First-principles data

When Y2CoNi4Ge3 (P-4m2) is calculated with DFT-PBEsol, the volume is 15 Å³ per atom.

We ran DFT-PBEsol on Mg3Cu3As4 (P-43m) and found that its volume is 20 Å³ per atom.